Simulation summary

NbLa3O7 (Cmcm) (under biaxial strain of +1% in the (001) plane) was studied in PBE, where its maximum first-shell La–neighbour separation r_max equals 2.802 angstrom and its out-of-plane strain ε⊥ for the (001) orientation equals -0.614 %. ordered Sn0.5Si0.5O2 (Cmmm) (under 2 GPa) was studied in GW (G₀W₀@PBE), where its calculated smallest direct gap equals 3.871 eV. Within rev-vdW-DF2, SnReSe4 (P-3m1) (at 2 GPa) is found to have a volume of 22.2 Å^3/atom. TaW3 (Pm-3n) was studied in PBEsol, where its volume equals 16.4 Å^3/atom.